compound	symmetry	case	functional	remark	result
In4AsP3	P-43m	Si on P's site, an ordered alloy, with the pure elements as reservoirs	HSE	not checked against measurements	E<sub>form</sub> (E<sub>F</sub> at midgap) 1.78 eV; lowest-formation-energy charge state at midgap -1 e; defect formation energy at the valence band maximum (q = -1) 2.36 eV
tetragonal perovskite PbTiO<sub>3</sub>	-	F dopant on an O site, on the 1b site with 1 Ti neighbours at a mean 1.76 Å, with the pure elements as reservoirs	HSE	not checked against measurements	E<sub>form</sub> (E<sub>F</sub> at midgap) -1.07 eV; lowest-formation-energy charge state at midgap 1 e; defect formation energy at the valence band maximum (q = +1) -2.64 eV; defect formation energy at the valence band maximum (q = 0) -0.29 eV
rutile TiO<sub>2</sub>	-	Si dopant on a Ti site, with the pure elements as reservoirs	rev-vdW-DF2 with HSE06 band edges	not checked against measurements	E<sub>form</sub> (E<sub>F</sub> at midgap) 1.69 eV; lowest-formation-energy charge state at midgap 0.00 e
paratellurite (TeO<sub>2</sub>)	-	Sb dopant on a Te site, with the pure elements as reservoirs	rev-vdW-DF2 with HSE06 band edges	not checked against measurements	E<sub>form</sub> (E<sub>F</sub> at midgap) -0.68 eV; lowest-formation-energy charge state at midgap -1 e